First-principles data

- Rh3ZnC (Pm-3m): r²SCAN σ$_{abs}$/V for a small spherical nanoparticle in water at λ = 400–700 nm 14 μm²/μm³, σ$_{abs}$/V for a small spherical nanoparticle in water at λ = 700–1350 nm 3.6 μm²/μm³
- Sc$_{2}$ZrGa$_{4}$ (I4/mmm, #139): r²SCAN σ$_{abs}$/V for a small spherical nanoparticle in water at λ = 400–700 nm 13 μm²/μm³, σ$_{abs}$/V for a small spherical nanoparticle in water at λ = 700–1350 nm 7.0 μm²/μm³
- MgPd$_{6}$Cu$_{5}$ (Cmmm, #65): r²SCAN σ$_{abs}$/V for a small spherical nanoparticle in water at λ = 400–700 nm 19 μm²/μm³, σ$_{abs}$/V for a small spherical nanoparticle in water at λ = 700–1350 nm 5.1 μm²/μm³
- Ta$_{2}$Pd$_{9}$Ga (P4/mmm, #123): r²SCAN σ$_{abs}$/V for a small spherical nanoparticle in water at λ = 400–700 nm 8.7 μm²/μm³, σ$_{abs}$/V for a small spherical nanoparticle in water at λ = 700–1350 nm 2.3 μm²/μm³